DFT results

Within r2SCAN, BaPd3Sn2 (0001) (P6mm, #183) (half a layer of Sn termination above Ba and, on the other side, half a layer of Sn termination above 3 Pd) is found to have a mean surface energy of 0.85 J/m² and a mean tensile surface stress averaged over directions of 0.9 N/m.

Within r2SCAN+rVV10, the (010) surface of C14H16N2O8Zn (P-1) (ending in half a plane of H over O and, on the other side, ending in O over 2 H, half a plane of H, O and CH) is found to have a mean surface energy of 0.27 J/m² and a mean tensile surface stress averaged over directions of 0.2 N/m.

Zr3Zn (100) (Pm-3n, #223) (Zr termination above Zr2Zn and, on the other side, Zr2Zn termination above Zr) was studied in r2SCAN, where its mean surface energy equals 1.84 J/m² and its mean tensile surface stress averaged over directions equals 1.6 N/m.

Within r2SCAN, VCo2Ni (01-12) (R-3m, #166) (VCo termination above 2 Ni and, on the other side, 2 Co termination above VNi) is found to have a mean surface energy of 2.61 J/m² and a mean tensile surface stress averaged over directions of 1.6 N/m.

Within r2SCAN, Pt5AlP (100) (P4/mmm, #123) (Pt2Al termination above Pt3P and, on the other side, Pt3P termination above Pt2Al) is found to have a mean surface energy of 1.86 J/m² and a mean tensile surface stress averaged over directions of 2.2 N/m.

Ba2NbO4 (101) (I4/mmm, #139) (O termination above Ba and, on the other side, Ba termination above O) was studied in r2SCAN, where its mean surface energy equals 0.92 J/m² and its mean tensile surface stress averaged over directions equals 1.5 N/m.

Ca6MgAl (001) (I4/mmm, #139) (2 Ca termination above MgAl and, on the other side, 2 Ca termination above 2 Ca and MgAl) was studied in r2SCAN, where its mean surface energy equals 0.49 J/m² and its mean tensile surface stress averaged over directions equals 0.3 N/m.

Within r2SCAN+rVV10, Cu2BeGeTe4 (001) (I-4, #82) (half a layer of CuGe termination above 2 Te) is found to have a mean surface energy of 0.72 J/m² and a mean tensile surface stress averaged over directions of 1.1 N/m.

Within r2SCAN+U, CsCoCl3·2H2O (100) (Pcca, #54) (CsCl termination above H and, on the other side, H termination above Cl) is found to have a mean surface energy of 0.24 J/m² and a mean tensile surface stress averaged over directions of 0.3 N/m.

Within r2SCAN, the (001) surface of Mo2RhIr (Pmm2) (ending in Ir over Mo and, on the other side, ending in Rh over Mo) is found to have a mean surface energy of 2.48 J/m² and a mean tensile surface stress averaged over directions of 3.1 N/m.

Within r2SCAN, MnIr8 (100) (I4/mmm, #139) (MnIr2 termination above 3 Ir and, on the other side, 3 Ir termination above 3 Ir) is found to have a mean surface energy of 2.91 J/m² and a mean tensile surface stress averaged over directions of 1.9 N/m.

Within r2SCAN, G-phase Hf6Co16Si7 (100) (4 Co termination above 4 Co and Hf and, on the other side, Hf4Si3 termination above 4 Co) is found to have a mean surface energy of 2.54 J/m² and a mean tensile surface stress averaged over directions of 1.6 N/m.

Within r2SCAN, pyrite CuTe2 (210) (1.5 Te (out of 2 Te) termination above Cu and, on the other side, 0.5 Te (out of 2 Te) termination above Cu, 2 Te and Cu) is found to have a mean surface energy of 0.28 J/m² and a mean tensile surface stress averaged over directions of 0.6 N/m.

Ge2TeSe (100) (Pmc21, #26) (GeSe termination above GeTe and, on the other side, GeTe termination above GeSe) was studied in r2SCAN+rVV10, where its mean surface energy equals 0.40 J/m² and its mean tensile surface stress averaged over directions equals 0.5 N/m.

Within r2SCAN, the (10-11) surface of CuGePSe (R3m) (ending in half a plane of Cu over Se and, on the other side, ending in half a plane of Cu over P) is found to have a mean surface energy of 0.75 J/m² and a mean tensile surface stress averaged over directions of 1.0 N/m.

TaNb2Ir (001) (P42/mmc, #131) (Nb2Ir termination above Ta and, on the other side, Ta termination above Nb2Ir) was studied in r2SCAN, where its mean surface energy equals 2.89 J/m² and its mean tensile surface stress averaged over directions equals 3.6 N/m.